## amorphous SiO2 with 4.1 OH per nm², reaction O-[C3H9Si]* + Si(OH)(OtBu)3 → O-Si(OtBu)3* + [C3H9Si]OH (Si(OH)(OtBu)3 = tris(tert-butoxy)(hydroxy)silane) at a full inhibitor layer of (dimethylamino)trimethylsilane (bound by SiMe3(NMe2) + H* → SiC3H9* + C2H7N; 2.8 per nm²), less one molecule per cell,, 1.45 nm² cell, gas at 10 Pa
transition-state theory on optB88-vdW//r²SCAN+rVV10 results
remark: not checked against measurements; a higher saddle may lie on the way; one patch of a glass that a learned potential made; the slab has a lower form; with estimated vibrations
log10 of the first-order rate constant for reaction of the adsorbed species, in s⁻¹, at 250 °C: -20.5

## chlorinated m-HfO2(-111) (2.3 terminal Cl/nm², 6.9 bridging Cl/nm²), reaction Cl* + MoO2Cl2 → MoO2Cl3* (bound by one of its O in the place of that Cl), cell footprint 1.31 nm²
optB88-vdW//r²SCAN+rVV10 results
remark: not checked against measurements; includes the strain of a crowded layer
E(adsorbed products) − E(separated reactants): -0.51 eV